- L21 Co2MnGa, +1.5% uniaxial strain along [110]: PBEsol volume 11.2 Å³/atom